Calculated properties

When CaZn2(BO3)2 [P-3] is calculated with r²SCAN+rVV10, the field gradient Vzz (Ca) is -2.13 ×10²¹ V/m², the field gradient's asymmetry (Ca) is 0.00, the quadrupole coupling size (Ca) is 2.11 MHz, the highest NQR line (Ca) is 0.451 MHz, the field gradient Vzz (Zn) is 17.5 ×10²¹ V/m² and the field gradient's asymmetry (Zn) is 0.00.
When Zr5TiIn4 [P4/mmm] is calculated with DFT-r2SCAN, the field gradient Vzz (Ti) is -0.05 ×10²¹ V/m², the field gradient's asymmetry (Ti) is 0.00, the quadrupole coupling size (Ti) is 0.293 MHz and the highest NQR line (Ti) is 0.063 MHz.